DFT results

DFT-r2SCAN gives B3 Hf2 Na1 Sn1 (P-6m2, no. 187) a ΔH_f of -0.73 eV atom⁻¹. r²SCAN, against HSE06's band edges predicts that Sb on Te's site in Cs2CuNbTe4 (Fddd) has an acceptor ionisation energy (E_A − E_V) of 0.81 eV and an ionisation energy of the defect's deepest level with respect to the closer band edge of 0.65 eV. DFT-r2SCAN predicts that the Hf1 Li8 O6 (10-10) surface (P6_3cm, no. 185) has a surface energy γ of 0.66 J/m². DFT-PBEsol gives vanadium oxyhydroxide (I4/m, no. 87) a density of 3.54 g/cm³, a decomposition energy (negative if stable) of 113 meV/atom and a density of states at the Fermi level of 0.31 per eV per atom. Measurements on VO(OH) (montroseite, Pnma) find a density of 4 g/cm³. DFT-r2SCAN gives silica (R-3m, no. 166) (element: O) a mean O 1s core-level shift due to screening of 3.59 eV. DFT-r2SCAN gives Ba5 O4 Te1 (Cmcm, no. 63) a net magnetization of 0.00 μB per atom. DFT-r2SCAN gives the (10-12) surface of SrIr2O6 (P-31m) (remark: may be polar) a surface energy γ of 0.95 J/m². r²SCAN+rVV10 predicts that CsTaAs2 (C2/c) has an average volume per atom of 35.9 Å^3/atom.